First-principles data

Within SevenNet-l3i5 (machine-learned potential), ordered Hf₀.₅Zr₀.₅N in Cm is found to have a shear modulus (Hill average) of 122.8 GPa, a Young's modulus (Hill average) of 317.1 GPa, a highest zone-centre vibration of the computed cell of 502.4 cm⁻¹, an energy relative to the C2/m order with 50% unlike pairs of -0.454 meV/atom, a Poisson's ratio (Hill average) of 0.291 and a longitudinal speed of sound in a polycrystal of 6.349 km/s. Within DFT-LDA, Pt3Hg in Pm-3m (+1.6% biaxial strain in the (111) plane, other dimensions held) is found to have a density of states within about 0.2 eV of the Fermi level of 0.971 states/eV per atom, a mean Fermi velocity of 3.938 10⁵ m/s, an energy relative to the unstrained cell of 13.03 meV/atom and a mean in-plane stress, positive in tension of 7.680 GPa. B₂CoV in I4̄m2 (P = 7.5 GPa) was studied in r2SCAN meta-GGA, where its calculated band gap equals 0.00 eV. GeSiCSn in Pmn21 (+2% uniaxial strain along [001]) was studied in DFT-LDA, where its energy relative to the unstrained cell equals 3.055 meV/atom and its uniaxial stress, positive in tension equals 2.821 GPa. Se₅TaV in Pm (P = 1 GPa) was studied in GGA-PBE, where its density of states within about 0.2 eV of the Fermi level equals 0.598 states/eV per atom, its spin polarisation near the Fermi level equals 28.67 % and its largest spin moment on one atom equals 0.818 μB. Within GGA-PBEsol, MoO₅Zr in I4mm (P = 12 GPa) (remark: doubtful) is found to have a hole mass (harmonic mean over directions) of 1.695 m_e. A sheet of MoS2 (+0.75% uniaxial strain along a shortest lattice vector) was studied in revPBE, where its ionization energy equals 5.80 eV. Within r2SCAN meta-GGA, Ti2N2O in I4/mmm is found to have a bulk modulus of 182 GPa.